Crystal & Symmetry & Case & Theory & Remark & Substitutional energy [eV] \\
\hline
MgCu$_2$O$_3$ & Pmmn & P$_\text{Mg}$, 1 in 8 & DFT (PBEsol) & - & 2.34 \\
La2BiO2 & I4/mmm & N substituting for O, 1 in 10 & optPBE-vdW & - & 4.24 \\
infinite-layer SrCuO$_2$ & P4/mmm & Re$_\text{Sr}$, 1 in 8 & r²SCAN+D3(BJ) & - & 5.21 \\
Mo$_3$Cr & P4/mmm & W$_\text{Mo}$ (14-fold site), 1 in 24 & DFT (PBEsol) & - & -0.02 \\
YbBr$_2$ & Pbcn & Lu$_\text{Yb}$, 1 in 8 & SCAN & doubtful: it includes the strain energy of another functional's geometry & 3.20 \\
sphalerite (ZnS) & - & Pt$_\text{Zn}$, 1 in 16 & r2SCAN meta-GGA & - & 3.43 \\
PdAgTl$_2$Cl$_6$ & Fm-3m & Zn$_\text{Tl}$, 1 in 8 & r²SCAN+rVV10 & - & 3.14 \\
rutile SnO2 & P42/mnm & Br substituting for O, 1 in 16 & MACE-MPA-0 (machine-learned potential) & - & 4.24 \\
stannite-type Cu$_2$ZnSnSe$_4$ & - & Rh$_\text{Sn}$, 1 in 4 & DFT (PBEsol) & - & 1.37 \\
ordered Cd$_{0.625}$Hg$_{0.375}$Se$_{0.75}$Te$_{0.25}$ & P1 & As$_\text{Te}$ (next to 2 Cd and 2 Hg), 1 in 4 & TM & doubtful: it includes the strain energy of another functional's geometry & 1.23 \\
In$_6$GaAs$_3$Sb$_4$ & P1 & P$_\text{As}$ (next to 1 Ga and 3 In), 1 in 6 & vdW-DF3-opt2 & doubtful: it includes the strain energy of another functional's geometry & 0.13 \\
In4GaAl3N8 & Pm & Sc substituting for In (site 2 of 4), 1 in 8 & HSE06 hybrid DFT & - & -3.71 \\
Mg$_3$Y$_2$Si$_3$N$_8$ & Pm & Sb$_\text{Si}$ (site 2 of 2), 1 in 6 & DFT-LDA & doubtful: it includes the strain energy of another functional's geometry & 5.56 \\
Li$_2$BaMg$_2$Si$_2$ & R-3m & Cd$_\text{Li}$, 1 in 14 & BLYP & doubtful: it includes the strain energy of another functional's geometry & 0.74 \\
Hf7TiC8 & C2/m & Nb substituting for Hf (site 4 of 4), 1 in 14 & MS-B86bl & doubtful: it includes the strain energy of another functional's geometry & 0.51 \\
skutterudite IrAs$_3$ & - & Sb$_\text{As}$, 1 in 24 & PET-OMAD-S (machine-learned potential) & - & 0.36 \\
YAg$_5$Al$_7$ & C2 & Ge$_\text{Al}$ (next to 6 Ag, 7 Al and 1 Y), 1 in 14 & r²SCAN+SOC & doubtful: it includes the strain energy of another functional's geometry & 0.41 \\
Cd$_3$SnSe$_4$ & I-42m & In$_\text{Sn}$, 1 in 4 & HSE06 hybrid DFT & - & -0.36 \\
α-WC & - & Ti$_\text{W}$, 1 in 18 & HSE06 hybrid DFT & - & 0.41 \\
Rb$_2$ZrF$_6$ & P-3m1 & O$_\text{F}$, 1 in 18 & r2SCAN meta-GGA & - & 4.06 \\
ScCoTiSi$_2$ & C2/m & Fe$_\text{Co}$, 1 in 6 & TM & doubtful: it includes the strain energy of another functional's geometry & 0.36 \\
Sr$_6$AgCu & P-31c & Cd$_\text{Ag}$, 1 in 4 & DFT (PBEsol) & - & 0.25 \\
Cu$_3$V$_2$O$_8$ & P2$_1$/c & W$_\text{V}$, 1 in 4 & HSE06 hybrid DFT & not the ground state; doubtful: it includes the strain energy of another functional's geometry & 1.62 \\
Hf$_3$Te & P1 & Se$_\text{Te}$, 1 in 8 & PET-OMat-S (machine-learned potential) & - & -0.73 \\
In7As3Sb4 & C2/m & Sn substituting for In (next to 1 As and 5 Sb), 1 in 21 & PET-OMAD-S (machine-learned potential) & - & -0.06 \\
Ca$_2$SnO$_4$ & Pbam & Mn$_\text{Ca}$, 1 in 8 & r2SCAN meta-GGA & - & 3.11 \\
Ti2WMoC3 & P1 & Sc substituting for Ti (site 2 of 2), 1 in 8 & DFT (PBEsol) & - & 0.68 \\
Ca$_2$BiAsO$_6$ & Cmc2$_1$ & Zr$_\text{Bi}$, 1 in 4 & DFT (PBEsol) & - & -4.36 \\
TaV$_2$ Laves phase & Fd-3m & Co$_\text{V}$, 1 in 16 & PET-OMat-S (machine-learned potential) & - & -0.74 \\
In$_5$AlP$_2$As$_4$ & P3m1 & Sb$_\text{P}$ (next to 3 Al and 1 In), 1 in 8 & OFR2 & doubtful: it includes the strain energy of another functional's geometry & 0.35 \\
CoSn$_2$ & I4/mcm & Pt$_\text{Co}$, 1 in 8 & TM & doubtful: it includes the strain energy of another functional's geometry & -0.57 \\
NiIn$_6$ & P4/mmm & Al$_\text{In}$ (site 3 of 3), 1 in 24 & r2SCAN meta-GGA & doubtful: the cells may differ in a second way, such as a distortion that only some of them made, so their differences needn't come from the stated change & 0.03 \\